Calculated properties

Q: What does r2SCAN+rVV10 give for monoclinic (P21/c) Hf0.5Zr0.5O2 with Nb on 12.5% of the cation sites and compensating vacancies on 3.12% of the cation sites (stress-free, one quasi-random Zr14Hf13Nb4O64 cell)?
A: The effective coordination number around Nb is 5.6, the average bond distance of Nb to its bonded neighbors is 2.001 Å, the effective coordination number around Hf is 6.8, the average bond distance of Hf to its bonded neighbors is 2.124 Å, the effective coordination number around Zr is 6.7 and the average bond distance of Zr to its bonded neighbors is 2.136 Å.